{"formula": "Y2GaAl3N6", "sg": "P3m1, #156", "xc": "DFT-LDA", "Debye temperature from elastic wave velocities [K]": 692.4}
{"formula": "La2PtZn", "sg": "P4/mmm", "xc": "PET-OMat-S (machine-learned potential)", "ΔHf [eV per atom]": -0.70}
{"formula": "Ga2SeS", "sg": "R3m, #160", "xc": "PBE+D3(BJ)", "remark": "doubtful", "density ρ [g/cm^3]": 4.501, "length of lattice vector c [Å]": 23.44}
{"formula": "EuPtBi", "sg": "P-6m2", "case": "at 2 GPa", "xc": "MACE-MPA-0 (machine-learned potential)", "remark": "doubtful: it relaxed to a cell whose proportions differ from the given one's by over 8%", "V/N [Å^3/atom]": 26.0}
{"formula": "CuCo5S8", "sg": "F-43m", "case": "+1% biaxial strain in the (111) plane", "xc": "GGA-PBEsol", "average DOS within approximately ±0.4 eV of the Fermi level [states/eV per atom]": 0.564, "strain-induced change in total energy [meV per atom]": 1.603, "average in-plane stress (tensile positive) [GPa]": 1.896}
{"formula": "MnMoS3", "sg": "P21/m", "xc": "GGA-PBEsol", "remark": "not the ground state", "theoretical energy gap [eV]": 0.00}
{"formula": "Fe3PtNi", "sg": "P4mm, #99", "case": "under uniaxial strain of +2.4% in the [001] direction", "xc": "PET-OMat-S (machine-learned potential)", "strain-induced change in total energy [meV per atom]": 1.777, "uniaxial stress σ (positive in tension) [GPa]": 1.651}
{"formula": "LiMnO2", "sg": "P-1", "lab value": "LiMnO2 (orthorhombic, Pmmn): density = 4.2 g/cm³", "xc": "GGA-PBEsol", "density ρ [g/cm^3]": 4.325, "⟨dNN⟩ [Å]": 1.941, "cell parameter a [Å]": 2.774, "unit cell dimension b [Å]": 3.032, "length of lattice vector c [Å]": 5.006, "average of the 6 shortest interatomic distances from the Li site [Å]": 2.131}
{"formula": "ScInAlN3", "sg": "P3m1", "case": "+1.5% uniaxial strain along [11-20], other dimensions held", "xc": "GGA-PBEsol", "remark": "doubtful", "me* [m0]": 0.57}
{"formula": "BaPI", "sg": "Cc, #9", "xc": "PW91", "arithmetic mean of the Voigt and Reuss shear moduli [GPa]": 8.99, "modulus of elasticity (Hill average) [GPa]": 24.32}
{"formula": "Sn3Ge2", "sg": "R-3m, #166", "xc": "rVV10", "V/N [Å^3/atom]": 25.9}
{"formula": "Cd2AsCl", "sg": "P3m1, #156", "case": "under uniaxial strain of -2% in the [0001] direction", "xc": "PW91", "strain-induced change in total energy [meV per atom]": 0.863, "uniaxial stress σ (positive in tension) [GPa]": -0.478}
{"formula": "YScIn2N4", "sg": "Pm", "case": "+3% biaxial strain in the (001) plane, other dimensions held", "xc": "GGA-PBEsol", "me* [m0]": 0.17}
{"formula": "Ta2Nb3N5", "sg": "C2/m, #12", "case": "at 2 GPa", "xc": "r²SCAN", "V/N [Å^3/atom]": 10.7}
{"formula": "hexagonal La2O3", "sg": "P-3m1, #164", "case": "+2.25% (0001) biaxial strain, out-of-plane dimension fixed", "lab value": "La2O3 (C-form, Ia-3): optical gap = 5.6 eV (film, onset of strong absorption, UV absorption edge)", "xc": "GW (G0W0@PBEsol)", "theoretical minimum direct band gap [eV]": 5.524}
{"formula": "As2Te3", "case": "sheet, +4.8% biaxial strain in its plane", "xc": "GGA-PBE", "me* [m0]": 0.11}